Formula	Space group	Case	Functional	Work function [eV]
(111) Cu3Au-type MnPt3 surface	-	-	DFT (r2SCAN)	5.1
(103) tetragonal BaCr2As2 surface	I4/mmm	-	DFT (PBEsol)	3.5
Sc2IrIn8	P4/mmm	(101) surface	DFT (r2SCAN)	4.0
Ti4CrCuGe5	I222	(100) surface	DFT (r2SCAN)	4.9
ThNi2	Cmmm	(021) surface, no spin	DFT (r2SCAN)	3.2
(40-1) monoclinic Nd3Pt8Ga3 surface	C2/m	-	DFT (r2SCAN)	3.6
(10-1) monoclinic TiNb2C2 surface	C2/m	-	DFT (r2SCAN)	3.7
(210) orthorhombic MnGa4 surface	Pnnm	-	DFT (r2SCAN)	4.3
ScIrO4	P2/c	(110) surface	DFT (r2SCAN)	6.2
Ti3IrO	Cmcm	(110) surface	DFT (r2SCAN)	3.5
(1-11) triclinic TiV5 surface	P-1	-	DFT (PBEsol)	4.8
(011) orthorhombic MgTa3Ru4 surface	Pmmm	-	DFT (r2SCAN)	3.7
(10-12) hexagonal ScMoSi surface	P-62m	-	DFT (r2SCAN)	3.5
(211) cubic Pr12Ni6Tl surface	Im-3	NSP calculation	DFT (r2SCAN)	2.8
(010) orthorhombic ZrAsS surface	Immm	-	r2SCAN+rVV10	4.9
Fe2NiB	Pnma	(101) surface	DFT (r2SCAN)	4.5
(10-12) hexagonal Hf5Ge3 surface	P63/mcm	-	DFT (PBEsol)	4.0
Fe3Sn4	C2/m	(20-1) surface	DFT (r2SCAN)	4.3
(11-21) hexagonal Mn3N surface	P6322	-	DFT (r2SCAN)	4.1
(101) tetragonal Nb5Ge3 surface	-	-	DFT (r2SCAN)	4.0
(201) monoclinic Ta2V2C3 surface	C2/m	-	DFT (r2SCAN)	3.8
Mg3Rh5B2	P4/mbm	(110) surface	DFT (r2SCAN)	3.9
(11-20) trigonal Mn2Fe7 surface	P-3m1	-	DFT (r2SCAN)	4.5
(110) orthorhombic ZrNiSi2 surface	Cmcm	NSP calculation	DFT (r2SCAN)	3.7